At the r2SCAN with spin–orbit coupling level, intermetallic CrNi6In (space group P4/mmm, #123) shows an orbital moment μL of Cr for spins parallel to the c axis of 0.001 Bohr magnetons and an orbital contribution to the Cr magnetic moment with spins oriented along the a axis of 0.002 Bohr magnetons. At the r2SCAN with HSE06 band edges level, a F_O center in BaAg2MgV2O8 (space group P-3, #147) (Wyckoff 2d, x = 1/3, y = 2/3, z = 0.98, equilibrium with the decomposition phases) (remark: further charges may be stable) shows an E_f(q = +1, EF = E_VBM) of -0.92 eV. According to r2SCAN with HSE06 band edges, W on Ta's site in AgTaO3 (space group R-3c) (remark: further charges may be stable) has a charge-state transition level (+1/0) referenced to the VBM of 3.01 eV, a charge-state transition level (+1/0) under the CBM of 0.37 eV, a charge-state transition level (0/-2) referenced to the VBM of 3.27 eV and a charge-state transition level (0/-2) under the CBM of 0.10 eV. According to HSE06 with spin–orbit coupling, hole carriers in Rb6Si2O7 (space group P2_1/c, #14) has a (PF/τ)_max (600 K) of 6.3 ×10¹⁰ W/(m K² s) and a (PF/τ)_max (900 K) of 5.4 ×10¹⁰ W/(m K² s). According to r2SCAN with spin–orbit coupling, Ti2MnFe (space group P4/mmm) has an orbital moment μL of Ti for spins parallel to the c axis of -0.012 Bohr magnetons, an orbital moment μL of Mn for spins parallel to the c axis of 0.020 Bohr magnetons, an orbital moment μL of Fe for spins parallel to the c axis of 0.026 Bohr magnetons, an orbital contribution to the Mn magnetic moment with spins oriented along the a axis of 0.019 Bohr magnetons and an orbital contribution to the Fe magnetic moment with spins oriented along the a axis of 0.024 Bohr magnetons. According to r²SCAN, intermetallic Y6PtAg5 (space group Cmmm, #65) has a zz component of the Pt electric-field-gradient tensor in its principal axis system of 1.73 ×10²¹ V/m² and a Pt-site field-gradient asymmetry parameter of 0.70. According to r²SCAN, Sc2WIr5B2 (space group P4/mbm) has a B-site field-gradient asymmetry parameter of 0.04. According to r²SCAN, Cu2ZnTeO6 (space group C2/c, #15) has an antiferromagnetic transition temperature of 38 K. According to r2SCAN with HSE06 band edges, Sb on Ge's site in K2ZrGe2O7 (space group C2/c) (in the growth that favours it most) (remark: further charges may be stable) has an E_form (EF at midgap) of 0.92 eV. At the r2SCAN with spin–orbit coupling level, hole carriers in D023 hafnium trialuminide (remark: The undoped crystal's own electrons and holes change the coefficient by 10 μV/K or more up to 10²¹ per cm³ at 300 K, up to 10²¹ at 600 K and up to 10²¹ at 900 K, and the second set's often at heavier doping and lower temperature too. Those values, of which some even have their sign reversed, hang on the overlap, and on giving electrons and holes the same relaxation time) shows a S (900 K, doping 1e+18 cm⁻³) of -3 μV K⁻¹, a S (900 K, doping 1e+19 cm⁻³) of -3 μV K⁻¹ and a S (900 K, doping 1e+20 cm⁻³) of -3 μV K⁻¹. According to r2SCAN with spin–orbit coupling, the chromium ruthenium silicide CrRu5Si4 (space group P4/mmm, #123) has an orbital moment μL of Cr for spins parallel to the c axis of -0.002 Bohr magnetons and an orbital contribution to the Cr magnetic moment with spins oriented along the a axis of -0.009 Bohr magnetons. According to r²SCAN, intermetallic Y5Cu2Au (space group I4/mcm, #140) has a zz component of the Au electric-field-gradient tensor in its principal axis system of -4.67 ×10²¹ V/m² and an Au-site field-gradient asymmetry parameter of 0.00.